Computed values

Within r²SCAN, Sc8Ru2Pt (Imm2) is found to have a wavelength of the dip in reflectivity of 460 nm and a reflectance at the dip of 46 %. Within r²SCAN, zirconium disilicide (Cmcm) is found to have a bulk modulus B0 of 130 GPa. KCoC4O4 (C2/c) was studied in r²SCAN, where its Vzz(K) equals 1.72 ×10²¹ V/m², its quadrupole asymmetry parameter for potassium equals 0.65, its size of the K NMR quadrupolar coupling CQ equals 2.51 MHz, its highest-frequency K NQR line equals 1.34 MHz, its Vzz(Co) equals 0.98 ×10²¹ V/m² and its quadrupole asymmetry parameter for cobalt equals 0.54. Within HSE, Ba2Mg2As2O (C2/m) is found to have a theoretical minimum direct band gap of 1.89 eV and a theoretical band gap including spin-orbit coupling of 1.85 eV. Zr2NiRh5 (Pbam) was studied in r²SCAN, where its maximum ρλ over the transport axes equals 11.8 ×10⁻¹⁶ Ω m². Within r²SCAN, Sc2GaAl (P4/mmm) is found to have a small-sphere absorption in water over the 400–700 nm range of 13 μm²/μm³ and a small-sphere absorption in water over the 700–1350 nm range of 3.4 μm²/μm³. Cu6Se2S (C2/m) was studied in r²SCAN, where its reflectance at 450 nm equals 38 %, its reflectance at 550 nm equals 42 %, its reflectance at 633 nm equals 40 % and its reflectance at 650 nm equals 40 %. Mg3PtAl3Si2 (P-62m) was studied in r²SCAN, where its ωp equals 4.32 eV, its vF,rms equals 8.03 ×10⁵ m/s, its λ × ρ0 equals 22.4 ×10⁻¹⁶ Ω m², its lowest Drude plasma frequency equals 3.85 eV, its maximum Drude plasma frequency equals 5.13 eV and its product of bulk resistivity and mean free path (ρ0λ) along the optimal axis equals 17.6 ×10⁻¹⁶ Ω m².